α-cristobalite SiO2(101) with 4.9 single silanols per nm², then modified (added HCl: 0.6 per nm²), recoil ejection of H2O from the surface, kick along the outward normal to the group H2O as a whole, which has no covalent bonds to the surface and whose O lies 0.34 Å below the highest atom, 1.63 nm² cell at 0 K, one trajectory after a recoil of 0.7042 eV; r2SCAN molecular dynamics (remark: may be off, as the trajectory didn't conserve energy well); attractive force drawing H₂O back to the surface after 19.3 fs 0.32 eV/Å; attractive force drawing H₂O back to the surface after 40.3 fs 0.34 eV/Å; attractive force drawing H₂O back to the surface after 65.8 fs 0.24 eV/Å; attractive force drawing H₂O back to the surface after 95.8 fs 0.13 eV/Å